First-principles data

| Formula | Case | Functional | Remark | Result |
|---|---|---|---|---|
| vacuum-separated Hf0.5Zr0.5O2 (111) slab containing 5 cation planes and constructed from the nonpolar orthorhombic structure (space group Pbcn) | indexed on a 4.9 × 5.7 × 5.2 Å cell, Hf and Zr in alternate planes, at -1.5% biaxial strain, bare | one-shot HSE06 on r2SCAN+rVV10 orbitals and geometries | not checked against measurements; it may have no barrier to the lower form; only metastable; the k-mesh can miss a band edge | electron affinity (EA) based on the bulk conduction band edge, on the face with positive polarisation charge 1.97 eV; bulk-referenced electron affinity (negative polarization face) 1.86 eV |
| freestanding GeO2 thin film with (100) surfaces and 6 cation layers derived from the orthorhombic α-PbO2-type structure (Pbcn) | indexed on a 4.3 × 5.3 × 4.8 Å cell, with 1 HF taken up on each face per 25 Å² cell | r2SCAN+rVV10 | not checked against measurements; sensitive to the arrangement of H; the k-mesh can miss a band edge | bulk-referenced electron affinity (average of the two surfaces) 6.31 eV |
| Pca2_1 ZrO2 (011) slab in vacuum (8 cation layers) | polar axis c, with 3 × (O replaced by NH) on each face per 38 Å² cell | r2SCAN+rVV10 | not checked against measurements; sensitive to the arrangement of H; the k-mesh can miss a band edge | bulk-referenced electron affinity (negative polarization face) 1.14 eV |
| free-standing (0001) film of hexagonal La2O3, space group P-3m1, 4 cation layers thick | indexed on a 3.9 × 3.9 × 6.1 Å cell, 2×2 cell, with 3 NH3 taken up on each face per 53 Å² cell | one-shot HSE06 on r2SCAN+rVV10 orbitals and geometries | not checked against measurements; the lowest empty level may be a vacuum state; sensitive to the arrangement of H; the k-mesh can miss a band edge | EA (average of both surfaces) 0.62 eV; calculated band gap (counting any surface states) 4.08 eV |
| unsupported (100) film of bct (P42/mnm) ZnO, 6 cation layers thick | indexed on a 5.5 × 5.5 × 3.3 Å cell, 2×1 cell, with 4 H2O taken up on each face per 36 Å² cell | r2SCAN+rVV10 | not checked against measurements; some molecules are loosely bound and turn easily; sensitive to the arrangement of H; the k-mesh can miss a band edge | bulk-referenced electron affinity (average of the two surfaces) 4.69 eV |
| Pca2_1 HfO2 (011) slab in vacuum (8 cation layers) | polar axis c, 1×2 cell, with 3 × (OH⁻ added on the positive face and H⁺ added on the negative face) per 74 Å² cell | one-shot HSE06 on r2SCAN+rVV10 orbitals and geometries | not checked against measurements; it may have no barrier to the lower form; sensitive to the arrangement of H; only metastable; the k-mesh can miss a band edge | electron affinity (EA) based on the bulk conduction band edge, on the face with positive polarisation charge 1.38 eV; bulk-referenced electron affinity (negative polarization face) 1.22 eV |
| a free-standing (100) film of 6 cation layers cut from cubic (fluorite, Fm-3m) CeO2 | with 1 × (O replaced by 2 F) on each face per 29 Å² cell | one-shot HSE06 on r2SCAN+rVV10 orbitals and geometries | not checked against measurements; one-shot gaps come out too wide in this compound; the k-mesh can miss a band edge | bulk-referenced electron affinity (average of the two surfaces) 4.08 eV |
| freestanding TiO2 thin film with (001) surfaces and 6 cation layers derived from the orthorhombic α-PbO2-type structure (Pbcn) | indexed on a 4.5 × 5.5 × 4.9 Å cell, 2×1 cell, with 5 H2O taken up on each face per 50 Å² cell | one-shot HSE06 on r2SCAN+rVV10 orbitals and geometries | not checked against measurements; some molecules are loosely bound and turn easily; sensitive to the arrangement of H; one-shot gaps come out too wide in this compound; the k-mesh can miss a band edge | EA (average of both surfaces) 2.74 eV; calculated band gap (counting any surface states) 4.67 eV |